Formula; Space group; Case; Functional; Remark; Result
a-InGaZnO (In:Ga:Zn = 2:3:1); -; "O atom (of a hydroxyl; neighbours Ga at 1.91 Å (which has 4 O), In at 2.25 Å (5 O), Zn at 2.45 Å (5 O); H at 0.982 Å; 0.98 Å from the defect) at interstitial H (charge +1; as a hydroxyl; nearest metals Ga at 2.5 Å, In at 2.7 Å, In at 2.9 Å, Zn at 3.1 Å and Ga at 3.1 Å)"; HSE06 ΔSCF on r2SCAN geometries; "a learned potential made the glass; without the cell's charged background, about 0.2 eV higher per unit of positive charge"; EB(O 1s) − ⟨EB(O 1s, defect-free film)⟩ 0.97 eV
nitrided SiO₂ film on the polar 4H-SiC surfaces; -; "O atom (bonded to 2 Si at 1.65 Å with an angle of 134°; 1.5 Å from the defect's centre; 0.9 Å into the amorphous SiO2 from the interface at the Si face (0001) of 4H-SiC) at an O vacancy with added H (charge 0; spin moment 1 μB; 1.6 Å into the amorphous SiO2 from the interface at the Si face (0001) of 4H-SiC) in a stack"; r2SCAN ΔSCF on HSE06 geometries; "atoms' shifts narrowly missed their lab check; one small model of the interface; the mean of any spin-split line; a lower structure may be missing"; O 1s BE shift (reference: mean peak position inside the amorphous SiO₂, defect absent) -0.72 eV
In₂O₃ in the amorphous state; -; "O atom (neighbours In at 2.07 Å (which has 4 O), In at 2.14 Å (5 O), In at 2.19 Å (6 O), In at 2.25 Å (5 O); 2.76 Å from the defect) at interstitial H (charge -1; as H on metal; nearest metals In at 1.9 Å, In at 2.8 Å, In at 2.8 Å, In at 3.1 Å and In at 3.5 Å)"; LAK ΔSCF on r2SCAN geometries; "not checked against measurements; a learned potential made the glass; usually not the lowest form at this charge; without the cell's charged background, about 0.2 eV higher per unit of positive charge"; EB(O 1s) − ⟨EB(O 1s, defect-free film)⟩ 0.35 eV
bare hexagonal La2O3(0001); -; "O atom (bonded to C; O-C 1.14 Å) of intact adsorbed Mo(CO)6, coverage 0.83 per nm²"; PBEsol ΔSCF on r2SCAN+rVV10 geometries; "its lab check passed, but had no case like this; the substrate's O line converged slowly; a bond of the surface opens; a little less sure, as it converged slowly"; XPS chemical shift of O 1s from the substrate component 4.57 eV
a-InGaZnO (In:Ga:Zn = 10:1:1); -; random atom, defectless; HSE06 ΔSCF on r2SCAN geometries; "not checked against measurements; a learned potential made the glass"; "O 1s XPS binding-energy shift from the element's mean in the defect-free film (56-site average) 0.03 eV; O 1s binding energy minus its mean over O atoms in the defect-free film, lowest of 56 sites -0.84 eV; XPS binding-energy shift of O 1s from the oxygen average in the defect-free film (highest value among 56 sites) 1.26 eV; 1-sigma scatter of the oxygen 1s core-electron binding energy shift (ΔCEBE) across 56 sites 0.38 eV; O 1s core-level binding energy shift relative to the O average in the defect-free film, averaged over the 5 sites bonded to 2 In and 1 Ga 0.23 eV; O 1s core-level binding energy shift relative to the O average in the defect-free film, averaged over the 3 sites bonded to 2 In and 1 Zn -0.28 eV"
a-InGaZnO (In:Ga:Zn = 1:4:1); -; "O atom (neighbours Ga at 1.83 Å (which has 4 O), Ga at 1.97 Å (5 O), In at 2.16 Å (5 O); 3.82 Å from the defect) at an O vacancy (charge 0; the missing O was bonded to 1 Ga and 2 Zn; nearest metals Zn at 1.5 Å, Ga at 1.7 Å, Zn at 1.9 Å, Ga at 3.2 Å and In at 3.6 Å)"; LAK ΔSCF on r2SCAN geometries; "not checked against measurements; a learned potential made the glass; includes a lasting rearrangement of the glass"; EB(O 1s) − ⟨EB(O 1s, defect-free film)⟩ -0.22 eV
metal-insulator-metal stack (monoclinic HfO₂(001), Ti₃AlC(001) electrodes); -; "O atom (bonded to 1 Si at 1.63 Å, 1 Hf at 2.04 Å and 1 Ti at 2.07 Å; bonded to the added Si; 2.0 Å into the monoclinic HfO2(001) from the electrode's outer plane) at Si on Hf's site (2.9 Å into the monoclinic HfO2(001) from the electrode's outer plane) in a stack"; r2SCAN ΔSCF; "atoms' shifts narrowly missed their lab check; one small model of the interface; the stack's own moments are left out; the shift's zero is unsure by a few tenths of an eV"; O 1s core-level binding-energy shift ΔEB from the mean peak position 3 to 5.5 Å from the metal in monoclinic HfO₂(001) with the defect absent 0.27 eV
amorphous In-Ga-Zn oxide (In:Ga:Zn = 1:2:1); -; O atom (neighbours Ga at 1.84 Å (which has 4 O), Ga at 1.90 Å (5 O), In at 2.39 Å (5 O)), defect-free, quenched sample 6; HSE06 ΔSCF on r2SCAN geometries; "not checked against measurements; a learned potential made the glass"; EB(O 1s) − ⟨EB(O 1s, defect-free film)⟩ -0.19 eV
bilayer of a-HfO₂ on top of a-Al₂O₃; -; "O atom (bonded to 1 H at 1.01 Å, 1 Al at 1.84 Å and 1 Hf at 2.09 Å; bonded to the added H; 0.4 Å into the amorphous HfO2 from the interface) at interstitial H (charge +1; 0.6 Å into the amorphous HfO2 from the interface) in a stack"; r2SCAN ΔSCF on HSE06 geometries; "atoms' shifts narrowly missed their lab check; one small model of the interface; includes a wider rearrangement of the stack"; O 1s BE shift (reference: mean peak position inside the amorphous HfO₂, defect absent) 2.15 eV
amorphous In-Zn oxide (In:Zn = 1:2); -; "O atom (neighbours Zn at 1.93 Å (which has 4 O), Zn at 2.01 Å (5 O), Zn at 2.10 Å (4 O), In at 2.14 Å (5 O); 2.03 Å from the defect) at an O vacancy (charge +2; the missing O was bonded to 2 In and 2 Zn; nearest metals In at 2.4 Å, In at 2.4 Å, Zn at 2.5 Å, Zn at 2.5 Å and Zn at 2.8 Å)"; r2SCAN ΔSCF; "not checked against measurements; a learned potential made the glass; includes a lasting rearrangement of the glass; without the cell's charged background, about 0.2 eV higher per unit of positive charge"; EB(O 1s) − ⟨EB(O 1s, defect-free film)⟩ 0.56 eV
ZnO(10-10) (wurtzite, clean surface); -; O atom (bonded to C, and to Zn of the surface) of intact adsorbed HCOOH, adsorption density 0.75 nm⁻²; PBEsol ΔSCF on r2SCAN+rVV10 geometries; "not checked against measurements; at best metastable, as a reacted form is lower"; chemical shift ΔEb of the oxygen 1s binding energy relative to oxygen bonded to carbon in HCOOH vapour -2.77 eV
amorphous In-Ga-Zn oxide (In:Ga:Zn = 3:1:2); -; "O atom (neighbours Ga at 1.86 Å (which has 4 O), In at 2.08 Å (6 O), In at 2.20 Å (6 O); 2.85 Å from the defect) at an O vacancy holding one H (charge -1; as H on metal; the missing O was bonded to 1 In, 1 Ga and 2 Zn; nearest metals Ga at 2.0 Å, Zn at 2.1 Å, Zn at 2.1 Å, In at 2.5 Å and Ga at 3.3 Å)"; HSE06 ΔSCF on r2SCAN geometries; "not checked against measurements; a learned potential made the glass; it may ionize in a larger cell; metals trap two of the electrons, and in HSE06 such forms are almost never as stable as charge +1; without the cell's charged background, about 0.2 eV higher per unit of positive charge"; EB(O 1s) − ⟨EB(O 1s, defect-free film)⟩ -0.28 eV
β-Si₃N₄(10-10) surface with 4.5 NH₂ and 4.5 NH groups per nm²; -; "O atom (in O2; bonded to O, and to Si of the surface; accepting an H bond from N) of reacted O3 (split into H2NO (with NH2 from the slab, with no bond to the surface) and O2 (on Si)), adsorption density 0.76 nm⁻²"; r2SCAN ΔSCF on r2SCAN+rVV10 geometries; "not checked against measurements; other products may be lower; less sure, as electrons probably drifted into a level that the hole pulls down"; "O 1s binding energy minus that of O bonded to O in gaseous O₃ -4.89 eV; O 1s binding-energy shift due to final-state effects (relative to O bonded to O in O₃ gas) -2.38 eV"
bare InP(110); -; O atom (bonded to H and O) of intact adsorbed H2O2, coverage 0.68 per nm²; r2SCAN ΔSCF on r2SCAN+rVV10 geometries; "not checked against measurements; at best metastable, as a reacted form is lower; less sure, as electrons probably drifted into a level that the hole pulls down"; "O 1s BE shift (ref. O bound to H and O in H₂O₂ gas) -3.05 eV; final-state (screening) part of the O 1s shift relative to O bonded to H and O in gaseous H₂O₂ -3.52 eV"
(001)Si/Si₂N₂O structure; -; "O atom (bonded to 2 Si at 1.65 to 1.66 Å with an angle of 131°; 0.7 Å from the defect's centre; 3.3 Å into the amorphous Si2N2O from the interface) at an N vacancy (charge 0; spin moment 1 μB; 2.7 Å into the amorphous Si2N2O from the interface) in a stack"; HSE06 ΔSCF; "atoms' shifts narrowly missed their lab check; one small model of the interface; the mean of any spin-split line; atoms move off their sites"; O 1s core-level shift relative to the same atom in the defect-free structure 0.12 eV
a-InGaZnO (In:Ga:Zn = 2:1:2); -; "O atom (neighbours Ga at 1.88 Å (which has 5 O), Zn at 2.04 Å (4 O), In at 2.18 Å (4 O), In at 2.25 Å (6 O); 2.43 Å from the defect) at an O vacancy (charge +2; the missing O was bonded to 2 In and 1 Zn; nearest metals In at 1.7 Å, In at 2.4 Å, Zn at 2.8 Å, Ga at 3.1 Å and Zn at 3.5 Å)"; HSE06 ΔSCF on r2SCAN geometries; "not checked against measurements; a learned potential made the glass; without the cell's charged background, about 0.2 eV higher per unit of positive charge"; EB(O 1s) − ⟨EB(O 1s, defect-free film)⟩ 0.76 eV
bilayer of a-ZrO₂ on top of a-Al₂O₃; -; "O atom (bonded to 3 Zr at 2.03 to 2.35 Å; 3.6 Å from the defect's centre; 1.7 Å into the amorphous ZrO2 from the interface) at interstitial H (charge -1; 4.0 Å into the amorphous ZrO2 from the interface) in a stack"; r2SCAN ΔSCF on HSE06 geometries; "atoms' shifts narrowly missed their lab check; one small model of the interface; includes a wider rearrangement of the stack"; O 1s BE shift (reference: mean peak position inside the amorphous ZrO₂, defect absent) -0.68 eV
amorphous In-Ga-Zn oxide (In:Ga:Zn = 3:2:1); -; "O atom (neighbours Zn at 2.09 Å (which has 4 O), In at 2.10 Å (7 O), In at 2.13 Å (5 O), In at 2.14 Å (6 O); 3.76 Å from the defect) at interstitial H (charge -1; as H on metal; nearest metals Zn at 1.7 Å, Zn at 1.8 Å, Ga at 3.1 Å, Zn at 3.1 Å and Ga at 3.2 Å)"; r2SCAN ΔSCF; "not checked against measurements; a learned potential made the glass; usually not the lowest form at this charge; without the cell's charged background, about 0.2 eV higher per unit of positive charge"; EB(O 1s) − ⟨EB(O 1s, defect-free film)⟩ -0.78 eV
HfZrO₄; Pc, monoclinic; complex of a substitutional Al impurity at the Hf site and a substitutional La impurity at the Zr site, polar orthorhombic phase, Hf and Zr in alternate (001) planes, charge -2, atom: O with 1 Al at 1.82 Å, 1 Hf at 2.04 Å and 1 La at 2.43 Å, 1.8 Å from the defect; r2SCAN ΔSCF; such values missed their lab check; "O 1s binding energy shift with respect to the corresponding site in the pristine bulk -0.65 eV; ΔEB(O 1s) relative to the perfect-crystal O site average -0.87 eV; initial-state O 1s binding-energy shift with respect to the corresponding site in the pristine crystal -0.80 eV; final-state contribution to the O 1s core-level shift relative to the same site in the perfect crystal 0.15 eV"
amorphous indium-zinc oxide (1:3 In:Zn); -; "O atom (neighbours Zn at 1.88 Å (which has 3 O), Zn at 1.95 Å (4 O), Zn at 1.99 Å (4 O), Zn at 2.00 Å (4 O); 3.8 Å from the defect) at an O vacancy with one H 3.4 Å away (charge -1; as H on metal; the missing O was bonded to 3 In and 1 Zn; the metals nearest to the vacant site are In at 1.7 Å, Zn at 2.0 Å, Zn at 2.2 Å, Zn at 2.7 Å and Zn at 3.0 Å)"; LAK ΔSCF on r2SCAN geometries; "not checked against measurements; a learned potential made the glass; it may ionize in a larger cell; metals trap two of the electrons, and in HSE06 such forms are almost never as stable as charge +1; without the cell's charged background, about 0.2 eV higher per unit of positive charge"; EB(O 1s) − ⟨EB(O 1s, defect-free film)⟩ 0.74 eV
amorphous In-Ga oxide (In:Ga = 1:5); -; "O atom (neighbours Ga at 1.85 Å (which has 4 O), Ga at 1.87 Å (4 O), Ga at 2.04 Å (5 O); 2.33 Å from the defect) at interstitial H (charge -1; as H on metal; nearest metals Ga at 1.5 Å, Ga at 2.7 Å, Ga at 2.9 Å, In at 3.2 Å and Ga at 3.3 Å)"; HSE06 ΔSCF on r2SCAN geometries; "not checked against measurements; a learned potential made the glass; usually not the lowest form at this charge; includes a lasting rearrangement of the glass; without the cell's charged background, about 0.2 eV higher per unit of positive charge"; EB(O 1s) − ⟨EB(O 1s, defect-free film)⟩ -0.22 eV
metal-insulator-metal stack (amorphous Al₂O₃, TiN(001) electrodes, O excess of 5.2 atoms/nm²); -; "O atom (bonded to 3 Al at 1.73 to 1.90 Å; 2.8 Å from the defect's centre; 3.5 Å into the amorphous Al2O3 from the electrode's outer plane) at interstitial O (1.7 Å into the amorphous Al2O3 from the electrode's outer plane) in a stack"; PBEsol ΔSCF on r2SCAN geometries; "atoms' shifts narrowly missed their lab check; one small model of the interface; the stack has a lower, rebuilt form; includes a wider rearrangement of the stack; atoms move off their sites"; "O 1s core-level shift relative to the same atom in the defect-free structure 0.06 eV; initial-state O 1s binding energy shift relative to the same atom in the defect-free structure -0.85 eV; O 1s ΔBE, final-state part (with defect minus without, same atom) 0.91 eV"
monoclinic HfO₂; -; complex of a substitutional Zr impurity at the Hf site and a N interstitial, charge +1, atom: O with 1 N at 1.46 Å, 2 Hf at 2.13 to 2.36 Å and 1 Zr at 2.23 Å, 1.5 Å from the defect; HSE06 ΔSCF on r2SCAN geometries; such values missed their lab check; "O 1s binding energy shift with respect to the corresponding site in the pristine bulk 2.47 eV; ΔEB(O 1s) relative to the perfect-crystal O site average 2.21 eV"
amorphous In-Ga oxide (In:Ga = 2:1); -; "O atom (neighbours Ga at 1.95 Å (which has 4 O), In at 2.23 Å (6 O), In at 2.24 Å (5 O), In at 2.35 Å (6 O); 2.42 Å from the defect) at an O vacancy (charge 0; the missing O was bonded to 2 In and 1 Ga; nearest metals In at 1.9 Å, In at 2.1 Å, Ga at 2.2 Å, In at 3.6 Å and In at 3.6 Å)"; r2SCAN ΔSCF; "not checked against measurements; a learned potential made the glass; it may ionize in a larger cell"; EB(O 1s) − ⟨EB(O 1s, defect-free film)⟩ 0.12 eV
amorphous SiO₂ layer between (110)-oriented molybdenum electrodes with an additional 1.8 oxygen atoms per square nanometre; -; "O atom (bonded to 1 Si at 1.66 Å and 3 Mo at 2.20 to 2.33 Å; 3.7 Å from the defect's centre; 1.7 Å into the amorphous SiO2 from the electrode's outer plane) at interstitial C (0.3 Å outside the electrode's outer plane) in a stack"; r2SCAN ΔSCF; "atoms' shifts narrowly missed their lab check; one small model of the interface; the stack has a lower, rebuilt form"; O 1s core-level shift relative to the same atom in the defect-free structure 0.75 eV
a-HfO₂/a-SiO₂ capacitor with TiN(001) top and bottom electrodes and an extra 1.7 O atoms per nm²; -; "O atom (bonded to 3 Hf at 1.98 to 2.45 Å; 2.7 Å from the defect's centre; 2.6 Å into the amorphous HfO2 from the electrode's outer plane) at a Ti vacancy (in the electrode's outer plane against the amorphous HfO2) in a stack"; r2SCAN ΔSCF; "atoms' shifts narrowly missed their lab check; one small model of the interface; the stack has a lower, rebuilt form; the shift's zero is unsure by a few tenths of an eV"; O 1s binding energy minus its average over sites 3 to 5.5 Å from the metal in amorphous HfO₂ without the defect -0.94 eV
amorphous HfO2 on monolayer WS2; -; "O atom (bonded to 2 Hf at 1.91 to 1.97 Å with an angle of 122°; 2.3 Å from the defect's centre; 1.2 Å into the amorphous HfO2 from the interface) at an O vacancy (charge +2; 3.2 Å into the amorphous HfO2 from the interface) in a stack"; r2SCAN ΔSCF on HSE06+D3(BJ) geometries; "atoms' shifts narrowly missed their lab check; one small model of the interface"; O 1s BE shift (reference: mean peak position inside the amorphous HfO₂, defect absent) -0.01 eV
amorphous Ga-Zn oxide (Ga:Zn = 1:1); -; "O atom (neighbours Ga at 1.87 Å (which has 4 O), Ga at 1.88 Å (4 O), Ga at 2.03 Å (3 O); 2.61 Å from the defect) at an O vacancy holding one H (charge -1; as H on metal; the missing O was bonded to 2 Ga and 1 Zn; nearest metals Ga at 1.7 Å, Ga at 2.0 Å, Zn at 2.2 Å, Ga at 3.6 Å and Ga at 3.6 Å)"; LAK ΔSCF on r2SCAN geometries; "not checked against measurements; a learned potential made the glass; metals trap two of the electrons; without the cell's charged background, about 0.2 eV higher per unit of positive charge"; EB(O 1s) − ⟨EB(O 1s, defect-free film)⟩ -0.14 eV
non-crystalline InGaZnO₄ formed by cooling at 270 kelvin per picosecond; -; O atom (of those within 4 Å) whose 1s level changes most at an O vacancy (charge +2); HSE06 ΔSCF on r2SCAN geometries; "not checked against measurements; a learned potential made the glass; without the cell's charged background, about 0.2 eV higher per unit of positive charge; some sites aren't minima in HSE06; some sites include a lasting rearrangement of the glass"; "O 1s XPS binding-energy shift from the element's mean in the defect-free film (34-site average) 0.62 eV; O 1s binding energy minus its mean over O atoms in the defect-free film, lowest of 34 sites -1.00 eV; XPS binding-energy shift of O 1s from the oxygen average in the defect-free film (highest value among 34 sites) 1.47 eV"
La-doped HfO2/SiO2 on Si(001); -; "O atom (bonded to 1 P at 1.65 Å and 1 Si at 1.66 Å with an angle of 147°; bonded to the added P; at the Si/SiO2 interface at the channel's lower face) at a Si dangling bond (backed by two Si and one O) with P in place of the Si (charge 0; 0.3 Å into the Si from the Si/SiO2 interface at the channel's lower face) in a stack"; PBEsol ΔSCF on HSE06 geometries; "atoms' shifts narrowly missed their lab check; one small model of the interface"; "ΔBE of O 1s (reference: mean line inside the a-SiO₂ on top of the channel, defect absent) -1.04 eV; initial-state part of the O 1s CLS referenced to the defect-free amorphous SiO₂ mean line on the channel's upper face 0.25 eV; screening contribution to the O 1s CLS vs. the mean line in defect-free amorphous SiO₂ on the upper face of the channel -1.29 eV"
amorphous indium-zinc oxide (1:5 In:Zn); -; "O atom (neighbours Zn at 1.90 Å (which has 4 O), Zn at 2.02 Å (3 O), In at 2.10 Å (6 O), In at 2.37 Å (4 O); 3.08 Å from the defect) at an O vacancy holding one H (charge -1; as H on metal; the missing O was bonded to 4 Zn; nearest metals Zn at 1.9 Å, Zn at 1.9 Å, Zn at 2.0 Å, Zn at 2.5 Å and In at 3.0 Å)"; LAK ΔSCF on r2SCAN geometries; "not checked against measurements; a learned potential made the glass; it may ionize in a larger cell; metals trap two of the electrons, and in HSE06 such forms are almost never as stable as charge +1; without the cell's charged background, about 0.2 eV higher per unit of positive charge"; EB(O 1s) − ⟨EB(O 1s, defect-free film)⟩ -0.77 eV
amorphous In-Ga oxide (In:Ga = 3:1); -; O atom (neighbours Ga at 1.86 Å (which has 5 O), Ga at 1.92 Å (5 O), In at 2.24 Å (5 O)), defect-free, quenched sample 6; HSE06 ΔSCF on r2SCAN geometries; "not checked against measurements; a learned potential made the glass"; EB(O 1s) − ⟨EB(O 1s, defect-free film)⟩ 0.03 eV